Simulation summary

Task: estimate the r2SCAN result for Ga2Pt2ScIn (space group P-3m1, no. 164) (at 5 gigapascals).
Answer: a 4.358 Å, lattice constant c 6.091 Å, density ρ 11.43 g/cc, mean NN distance 2.648 Å, shortest bond length from Pt to its first coordination sphere 2.521 Å and d_max from Pt to its first coordination shell 3.249 Å

Task: estimate the r²SCAN+D3(BJ) result for V3Te2Se4 (space group Cm, no. 8) (-2% axial strain in the [010] direction).
Answer: a 13.94 Å, b 3.330 Å, lattice constant c 8.813 Å, density ρ 6.319 g/cc, mean NN distance 2.467 Å and shortest bond length from Te to its first coordination sphere 2.550 Å